First-principles data

When TiMoN$_{2}$ (I4$_{1}$/amd) (cell parameters taken from TiNbN$_{2}$) is calculated with PBEsol+DMFT, the largest paramagnetic-state d-shell local moment at long times is 0.286 Bohr magnetons, the maximum equal-time d-shell moment is 1.707 Bohr magnetons and the mass enhancement factor is 1.254.
When CsCl-type TiRu is calculated with PBEsol+DMFT, the largest paramagnetic-state d-shell local moment at long times is 0.000 Bohr magnetons, the maximum equal-time d-shell moment is 1.556 Bohr magnetons and the mass enhancement factor is 1.115.
We ran PBEsol+DMFT on Fe$_{3}$Ir$_{4}$Ga (P4/mmm) and found that its largest paramagnetic-state d-shell local moment at long times is 2.861 Bohr magnetons and its maximum equal-time d-shell moment is 3.018 Bohr magnetons.
We ran PBEsol+DMFT on Sc$_{4}$HfRu (P4/mmm) and found that its largest paramagnetic-state d-shell local moment at long times is 0.000 Bohr magnetons, its maximum equal-time d-shell moment is 1.431 Bohr magnetons and its mass enhancement factor is 1.003.
When Ti2AgAl3 (Cmmm) (+0.75% biaxial strain in the (010) plane) is calculated with PBEsol+DMFT, the largest paramagnetic-state d-shell local moment at long times is 0.192 Bohr magnetons, the maximum equal-time d-shell moment is 1.662 Bohr magnetons and the mass enhancement factor is 1.191.
When Ta$_{3}$V$_{2}$CN$_{4}$ (P$\bar{6}$m2) is calculated with PBEsol+DMFT, the largest paramagnetic-state d-shell local moment at long times is 0.197 Bohr magnetons, the maximum equal-time d-shell moment is 1.730 Bohr magnetons and the mass enhancement factor is 1.240.
When Fe$_{3}$PtNi$_{2}$ (Cmmm) is calculated with PBEsol+DMFT, the largest paramagnetic-state d-shell local moment at long times is 2.299 Bohr magnetons and the maximum equal-time d-shell moment is 2.625 Bohr magnetons.
We ran PBEsol+DMFT on MnFeNiGa (F$\bar{4}$3m) (under 2.5 GPa pressure) and found that its largest paramagnetic-state d-shell local moment at long times is 3.117 Bohr magnetons and its maximum equal-time d-shell moment is 3.373 Bohr magnetons.
We ran PBEsol+DMFT on Al$_{3}$Ni$_{2}$ (Immm) and found that its largest paramagnetic-state d-shell local moment at long times is 0.030 Bohr magnetons, its maximum equal-time d-shell moment is 0.946 Bohr magnetons and its mass enhancement factor is 1.149.
We ran PBEsol+DMFT on W$_{2}$Ru$_{3}$Al$_{3}$ (P$\bar{6}$m2) and found that its largest paramagnetic-state d-shell local moment at long times is 0.115 Bohr magnetons, its maximum equal-time d-shell moment is 1.517 Bohr magnetons and its mass enhancement factor is 1.102.
We ran PBEsol+DMFT on MoSn$_{2}$ (I4/mcm) and found that its largest paramagnetic-state d-shell local moment at long times is 0.134 Bohr magnetons, its maximum equal-time d-shell moment is 1.743 Bohr magnetons and its mass enhancement factor is 1.116.
We ran PBEsol+DMFT on TiZnSb (P4/nmm) and found that its largest paramagnetic-state d-shell local moment at long times is 0.379 Bohr magnetons, its maximum equal-time d-shell moment is 1.704 Bohr magnetons and its mass enhancement factor is 1.298.
We ran PBEsol+DMFT on Co$_{4}$AlIn$_{2}$Ge (Pmmm) ((001) biaxial strain, ε = +3%) and found that its largest paramagnetic-state d-shell local moment at long times is 0.419 Bohr magnetons, its maximum equal-time d-shell moment is 1.418 Bohr magnetons and its mass enhancement factor is 1.775.
We ran PBEsol+DMFT on Ta$_{3}$Cr (P4/mmm) and found that its largest paramagnetic-state d-shell local moment at long times is 0.693 Bohr magnetons, its maximum equal-time d-shell moment is 2.134 Bohr magnetons and its mass enhancement factor is 1.268.
We ran PBEsol+DMFT on TiIr (Pmma) and found that its largest paramagnetic-state d-shell local moment at long times is 0.127 Bohr magnetons, its maximum equal-time d-shell moment is 1.566 Bohr magnetons and its mass enhancement factor is 1.112.
When Sc$_{2}$TiAlN (P4/mmm) is calculated with PBEsol+DMFT, the largest paramagnetic-state d-shell local moment at long times is 0.242 Bohr magnetons, the maximum equal-time d-shell moment is 1.602 Bohr magnetons and the mass enhancement factor is 1.161.
We ran PBEsol+DMFT on NbWGeC$_{3}$ (P3m1) and found that its largest paramagnetic-state d-shell local moment at long times is 0.089 Bohr magnetons, its maximum equal-time d-shell moment is 1.621 Bohr magnetons and its mass enhancement factor is 1.031.
We ran PBEsol+DMFT on fluorite-type cobalt disilicide ((111) biaxial strain, ε = -1%) and found that its largest paramagnetic-state d-shell local moment at long times is 0.000 Bohr magnetons, its maximum equal-time d-shell moment is 1.268 Bohr magnetons and its mass enhancement factor is 1.103.
When Mn2FeIn (F-43m) is calculated with PBEsol+DMFT (remark: not the ground state), the largest paramagnetic-state d-shell local moment at long times is 3.678 Bohr magnetons and the maximum equal-time d-shell moment is 3.812 Bohr magnetons.
When Zr$_{4}$NiSn (I422) (cell parameters taken from Zr$_{4}$NiGe) is calculated with PBEsol+DMFT, the largest paramagnetic-state d-shell local moment at long times is 0.066 Bohr magnetons, the maximum equal-time d-shell moment is 1.037 Bohr magnetons and the mass enhancement factor is 1.048.
When Ru$_{3}$Ni (P$\bar{6}$m2) is calculated with PBEsol+DMFT, the largest paramagnetic-state d-shell local moment at long times is 0.158 Bohr magnetons, the maximum equal-time d-shell moment is 1.582 Bohr magnetons and the mass enhancement factor is 1.367.
We ran PBEsol+DMFT on Mn$_{2}$CoGa (P4mm) and found that its largest paramagnetic-state d-shell local moment at long times is 3.419 Bohr magnetons and its maximum equal-time d-shell moment is 3.609 Bohr magnetons.
We ran PBEsol+DMFT on V$_{6}$CO$_{2}$ (P$\bar{3}$1m) (cell parameters taken from Ti$_{6}$CO$_{2}$) and found that its largest paramagnetic-state d-shell local moment at long times is 0.396 Bohr magnetons, its maximum equal-time d-shell moment is 1.969 Bohr magnetons and its mass enhancement factor is 1.560.
We ran PBEsol+DMFT on KRhSe$_{2}$ (R$\bar{3}$m) and found that its largest paramagnetic-state d-shell local moment at long times is 0.000 Bohr magnetons and its maximum equal-time d-shell moment is 1.169 Bohr magnetons.